First-principles data

- tetragonal InCs3Br6 (P4_2/m): r2SCAN+rVV10 distance between the nearest indium and bromine atoms 2.67 Å, distance between the nearest cesium and bromine atoms 3.59 Å
- tetragonal TiGdNaO4 (P4/nmm): r2SCAN meta-GGA net spin moment 0.0 μ_B/atom
- monoclinic TlRb2Sb (P2_1/m): r2SCAN+rVV10 average electron effective mass 0.65 m_e
- CaFeF5 (P21/c): r2SCAN+U molecular-field ordering temperature 143 K, Weiss temperature -146 K, total magnon bandwidth W_mag 15 meV, maximum magnon velocity 8.4 km/s, min. magnon speed 0.42 km/s; vs experiment: Curie-Weiss temperature -202 K (powder, magnetic susceptibility)
- Mo6Fe3RhN2 (P21): r2SCAN meta-GGA magnetisation μ0M 0.62 T, spin polarization at EF -18 %
- monoclinic SrP2O6 (C2/c): r2SCAN meta-GGA r2SCAN band gap without spin-orbit coupling 6.45 eV; vs experiment: SrP2O6 (amorphous): optical gap 6.8 eV (metaphosphate glass, thin sample, edge at 180 nm, VUV transmission edge)
- MgZrIr2 (Fm-3m): r2SCAN meta-GGA real part of the dielectric function at 633 nm -7.9, absorptive part ε2 of the complex permittivity for 633 nm light 12
- monoclinic MoGdBa2O6 (C2/m): r2SCAN+U hole effective mass at 15 degrees from the direction perpendicular to the ab plane 1.7 m_e, mh* (15° from a) 15 m_e, mh* (∥ b) 16 m_e